Computed values

We ran SevenNet-0 (machine-learned potential) on InGa2AlSe6 (Cm) (remark: doubtful: it relaxed to a cell whose proportions differ from the given one's by over 8%) and found that its E_form is -0.6 eV per atom.